* Ba2CaRuO6 (Fm-3m, no. 225): r²SCAN barium electric field gradient (V_zz) 0.00 ×10²¹ V/m², calcium electric field gradient (V_zz) 0.00 ×10²¹ V/m², ruthenium electric field gradient (V_zz) 0.00 ×10²¹ V/m², oxygen electric field gradient (V_zz) 3.69 ×10²¹ V/m², quadrupole asymmetry parameter for oxygen 0.00, magnitude of C_Q(O) 2.28 MHz
* Tl2BaGeBr6 (P21/c): r2SCAN+rVV10 germanium electric field gradient (V_zz) -0.67 ×10²¹ V/m², quadrupole asymmetry parameter for germanium 0.40, magnitude of C_Q(Ge) 3.18 MHz, highest Ge NQR frequency 0.524 MHz
* SrPd2Al (R-3m): r²SCAN strontium electric field gradient (V_zz) -8.08 ×10²¹ V/m², quadrupole asymmetry parameter for strontium 0.00, magnitude of C_Q(Sr) 59.6 MHz, highest Sr NQR frequency 9.93 MHz, palladium electric field gradient (V_zz) 6.69 ×10²¹ V/m², quadrupole asymmetry parameter for palladium 0.00
* SrAg2F6 (Cmcm, no. 63): r²SCAN silver electric field gradient (V_zz) -13.8 ×10²¹ V/m², quadrupole asymmetry parameter for silver 0.21, strontium electric field gradient (V_zz) -4.50 ×10²¹ V/m², quadrupole asymmetry parameter for strontium 0.66, magnitude of C_Q(Sr) 33.2 MHz, highest Sr NQR frequency 5.33 MHz
* CuMg9O10 (C2/m, no. 12): r²SCAN copper electric field gradient (V_zz) 24.5 ×10²¹ V/m², quadrupole asymmetry parameter for copper 0.12, magnitude of C_Q(Cu) 131 MHz, highest Cu NQR frequency 65.4 MHz
* Na3CaMg3AlF14 (R-3m): r²SCAN aluminum electric field gradient (V_zz) 0.069 ×10²¹ V/m², quadrupole asymmetry parameter for aluminum 0.00, magnitude of C_Q(Al) 0.246 MHz, highest Al NQR frequency 0.074 MHz
* FeTiRuO6 (P-31c): r2SCAN+U ruthenium electric field gradient (V_zz) 0.45 ×10²¹ V/m², quadrupole asymmetry parameter for ruthenium 0.00, magnitude of C_Q(Ru) 5.06 MHz, highest Ru NQR frequency 1.52 MHz, oxygen electric field gradient (V_zz) 6.44 ×10²¹ V/m², quadrupole asymmetry parameter for oxygen 0.74
* Ba2Sr5Ca5 (C2/m, no. 12): r²SCAN barium electric field gradient (V_zz) 1.72 ×10²¹ V/m², quadrupole asymmetry parameter for barium 0.91, magnitude of C_Q(Ba) 9.81 MHz, highest Ba NQR frequency 5.53 MHz
* Mg2GaGe (P2_1/m, no. 11): r²SCAN gallium electric field gradient (V_zz) -2.21 ×10²¹ V/m², quadrupole asymmetry parameter for gallium 0.86, magnitude of C_Q(Ga) 9.16 MHz, highest Ga NQR frequency 5.11 MHz, germanium electric field gradient (V_zz) 2.12 ×10²¹ V/m², quadrupole asymmetry parameter for germanium 0.99
* Mg3TiPt4 (P4/mmm, no. 123): r²SCAN titanium electric field gradient (V_zz) 0.63 ×10²¹ V/m², quadrupole asymmetry parameter for titanium 0.00, magnitude of C_Q(Ti) 3.76 MHz, highest Ti NQR frequency 0.805 MHz
* Zr8Ag (I4/mmm): r²SCAN silver electric field gradient (V_zz) 8.07 ×10²¹ V/m², quadrupole asymmetry parameter for silver 0.00
* CaY2Mg (P4/mmm): r²SCAN magnesium electric field gradient (V_zz) 0.67 ×10²¹ V/m², quadrupole asymmetry parameter for magnesium 0.00, magnitude of C_Q(Mg) 3.24 MHz, highest Mg NQR frequency 0.971 MHz